With r²SCAN, we obtain for CsCu4Se3 in P4/mmm a 5p-projected electron count per Cs site in the occupied bands of 6.0, an occupied Cs 5p band center relative to the Fermi level of -9.20 eV, a 3d-projected electron count per Cu site in the occupied bands of 9.8, an occupied Cu 3d band center relative to the Fermi level of -2.26 eV, a 4p-projected electron count per Se site in the occupied bands of 5.0 and an occupied Se 4p band center relative to the Fermi level of -3.69 eV.
With r²SCAN, we obtain for Y2Zn3Si in Pmm2 a 4d-projected electron count per Y site in the occupied bands of 2.4, an occupied Y 4d band center relative to the Fermi level of -2.03 eV, a 3d-projected electron count per Zn site in the occupied bands of 9.9, an occupied Zn 3d band center relative to the Fermi level of -7.44 eV, a 3p-projected electron count per Si site in the occupied bands of 3.6 and an occupied Si 3p band center relative to the Fermi level of -2.68 eV.
Calculations on Cu3Zn2Al2 in R-3m with r²SCAN yield a 3d-projected electron count per Cu site in the occupied bands of 9.8, an occupied Cu 3d band center relative to the Fermi level of -3.88 eV, a 3d-projected electron count per Zn site in the occupied bands of 10, an occupied Zn 3d band center relative to the Fermi level of -7.81 eV, a 3p-projected electron count per Al site in the occupied bands of 2.7 and an occupied Al 3p band center relative to the Fermi level of -3.79 eV.
Calculations on PuTe2 in P4/nmm with r2SCAN+rVV10 yield a 6d-projected electron count per Pu site in the occupied bands of 2.2, a 5f-projected electron count per Pu site in the occupied bands of 5.4, an occupied Pu 5f band center relative to the Fermi level of -1.21 eV, a 5s-projected electron count per Te site in the occupied bands of 1.7, an occupied Te 5s band center relative to the Fermi level of -11.46 eV and a 5p-projected electron count per Te site in the occupied bands of 4.2.